Calculated properties

| Crystal | Space group | System | Method | Remark | Result |
|---|---|---|---|---|---|
| Si | - | substitutional beryllium, energetically preferred configuration in each charge state | hybrid DFT (HSE06) | the spin is unsure | change in formation energy at a hydrostatic volume change of -1.5% (charge 0) -58 meV; change in formation energy at a hydrostatic volume change of +1.5% (charge 0) 50 meV; change in formation energy at -2% biaxial strain in the (001) plane in the most favourable orientation (charge 0) -267 meV; change in formation energy at +1% strain under uniaxial stress along [110] in the most favourable orientation (charge 0) -26 meV |
| 3C-SiC | F-43m | Al on Si's site, in its lowest form at each charge | hybrid DFT (HSE06) | not checked against measurements | change in formation energy at a hydrostatic volume change of -1.5% (charge 0) 81 meV; change in formation energy at a hydrostatic volume change of +1.5% (charge 0) -81 meV; change in formation energy at -2% biaxial strain in the (001) plane in the most favourable orientation (charge 0) 65 meV; change in formation energy at +2% biaxial strain in the (001) plane in the most favourable orientation (charge 0) -198 meV; change in formation energy at -1% strain under uniaxial stress along [110] in the most favourable orientation (charge 0) -1 meV; change in formation energy at +1% strain under uniaxial stress along [110] in the most favourable orientation (charge 0) -60 meV |